{"compound": "Na2ReBr6", "space_group": "No. 148", "method": "r²SCAN+rVV10", "compression modulus [GPa]": 15}